- tetragonal intermetallic LiCd₂Al₂ [P4/nmm, no. 129], in the unit cell of LiZn₂Al₂: DFT (PBEsol) (remark: doubtful) average DOS within approximately ±0.2 eV of the Fermi level 0.296 states/eV per atom
- cubic AgS₃ (silver sulfide) [Im-3m, no. 229]: DFT (PBE) (remark: doubtful) average DOS within approximately ±0.2 eV of the Fermi level 0.449 states/eV per atom, avg. Fermi velocity v_F 6.800 10⁵ m/s
- cubic intermetallic Co₃NiFe₄ [Im-3m, no. 229]: DFT (r2SCAN) average DOS within approximately ±0.2 eV of the Fermi level 0.788 states/eV per atom, DOS spin polarization near E_F -65.44 %, maximum spin magnetic moment on a single atom 3.098 Bohr magnetons
- hexagonal intermetallic NaPt₃Al [P6/mmm, no. 191], uniaxially strained by +2% along [0001], zero transverse strain: DFT (PBE) (remark: doubtful) average DOS within approximately ±0.2 eV of the Fermi level 0.337 states/eV per atom